Computed values

MnNb4C4 in #87
functional: r2SCAN
volume: 12.2 Å³/atom

MnVNa2H6 in #128
functional: r²SCAN+rVV10
volume: 10.1 Å³/atom